amorphous Al54B46 oxide was studied in r2SCAN with HSE06's shift (remark: a learned potential made the glass), where its calculated Tauc optical gap equals 6.491 eV and its n at 633 nm equals 1.570.
Within r2SCAN+rVV10, glassy La18.18Si18.18O63.64 (remark: a learned potential made the glass) is found to have an ε∞ of 3.29 and a static relative permittivity of 14.3.
glassy 77Ta2O5·23La2O3 was studied in r2SCAN+rVV10 (remark: a learned potential made the glass), where its harmonic vibrational heat capacity per unit mass at 100 K equals 0.135 J/g·K, its harmonic vibrational heat capacity per unit mass at 150 K equals 0.193 J/g·K, its harmonic vibrational heat capacity per unit mass at 200 K equals 0.238 J/g·K, its harmonic vibrational heat capacity per unit mass at 250 K equals 0.271 J/g·K, its harmonic vibrational heat capacity per unit mass at 300 K equals 0.296 J/g·K and its harmonic vibrational heat capacity per unit mass at 400 K equals 0.329 J/g·K.
Within r2SCAN, amorphous Al72Si23Y5 oxide (remark: a learned potential made the glass) is found to have a formation energy per atom (ΔEf) of -3.101 eV/atom.
Within HSE06, the point defect Cl_O in glassy Si40N40O20 (site-averaged) (remark: this method failed its lab check in oxides; a learned potential made the glass) is found to have an effective Hubbard U in charge state 0 of -0.47 eV.
glassy 62.2SnO2·34.2ZnO·3.6Al2O3 was studied in r2SCAN+rVV10 (remark: a learned potential made the glass), where its ε∞ equals 4.18 and its static relative permittivity equals 14.4.
Within r2SCAN+rVV10, glassy Hf0.46Zr0.34Mg0.12Sr0.08O1.643N0.105 (remark: a learned potential made the glass) is found to have an ε∞ of 4.49 and a static relative permittivity of 21.9.
amorphous Ca55Al45 was studied in r2SCAN (remark: a learned potential made the glass; this method failed its lab check), where its thermal conductivity (electronic + lattice) at 300 K equals 3.35 W/mK, its thermal conductivity (electronic, 300 K) equals 2.90 W/mK and its vibrational thermal conductivity κ_vib (300 K) equals 0.45 W/mK.